DFT results

LiTlSn2As4 (I-4), at 3 GPa; PBE; atomic volume 26.8 Å3/atom